DFT results

1. Al3Ni5 in Cmmm, 0.2 at.% off stoichiometry on the Al-rich side, lattice constants a < b: r2SCAN + transition-state theory with r2SCAN vibrations (remark: this method missed its lab check on diffusion in compounds; a lower path may exist) Ea of Ni net-transport diffusivity (not tracer) at 300 °C, ∥ c 2.87 eV, log10 of the mass-transport (non-tracer) diffusion coefficient of Ni along the c axis in cm²/s at 100 °C -40.6, log10 of the mass-transport (non-tracer) diffusion coefficient of Ni along the c axis in cm²/s at 300 °C -27.1, log10 of the mass-transport (non-tracer) diffusion coefficient of Ni along the c axis in cm²/s at 400 °C -23.4, pre-exponential factor of the net-transport (non-tracer) diffusion coefficient of Ni along the c axis 0.01 cm²/s, activation volume ΔV* of the net-transport diffusion coefficient of Ni along c (not the tracer coefficient) 0.87 atomic volumes
2. NiSi2 in Fm-3m, 0.2 at% Ni above stoichiometry: RPBE + transition-state theory with r2SCAN vibrations (remark: the same calculation in r2SCAN missed its lab check on diffusion in compounds; which defect holds an off-stoichiometry is unsure; leaves out a mechanism that could be faster) Ea of the net-transport (non-tracer) diffusivity of Ni at 300 °C 1.74 eV, log₁₀ of the Ni diffusivity for net mass transport (not the tracer diffusivity) in cm²/s at 100 °C -29.1, log₁₀ of the Ni diffusivity for net mass transport (not the tracer diffusivity) in cm²/s at 300 °C -20.9, log₁₀ of the Ni diffusivity for net mass transport (not the tracer diffusivity) in cm²/s at 400 °C -18.6
3. NiSi in Pnma, 0.2 at.% excess Ni: r2SCAN + transition-state theory with r2SCAN vibrations (remark: this method missed its lab check on diffusion in compounds; a lower path may exist) activation energy for net-transport (not tracer) diffusion of Ni along the a axis at 300 °C 2.14 eV, log₁₀ of the a-axis Ni diffusivity for net mass transport (not the tracer diffusivity) in cm²/s at 100 °C -32.9, log₁₀ of the a-axis Ni diffusivity for net mass transport (not the tracer diffusivity) in cm²/s at 300 °C -22.9, log₁₀ of the a-axis Ni diffusivity for net mass transport (not the tracer diffusivity) in cm²/s at 400 °C -20.0, Arrhenius prefactor of the a-axis net-transport (non-tracer) diffusivity of Ni 9e-05 cm²/s, activation volume ΔV* of the net-transport diffusion coefficient of Ni along a (not the tracer coefficient) 0.97 atomic volumes
4. Al3Ni2 in P-3m1, 0.2 at% Al above stoichiometry: r2SCAN + transition-state theory with r2SCAN vibrations (remark: this method missed its lab check on diffusion in compounds; leaves out a mechanism that could be faster; a lower path may exist) local Arrhenius slope −kB ∂ln D/∂(1/T) at 300 °C for net-transport, non-tracer D of Ni within the basal plane 2.70 eV, log10 of the mass-transport (not tracer) diffusion coefficient of Ni in cm²/s at 100 °C in the basal plane -40.9, log10 of the mass-transport (not tracer) diffusion coefficient of Ni in cm²/s at 300 °C in the basal plane -28.2, log10 of the mass-transport (not tracer) diffusion coefficient of Ni in cm²/s at 400 °C in the basal plane -24.7, D0 of Ni for net transport (not tracer), ⟂ c 3e-05 cm²/s, basal-plane activation volume ΔV* of the net-transport diffusion coefficient of Ni (not the tracer coefficient) 0.55 atomic volumes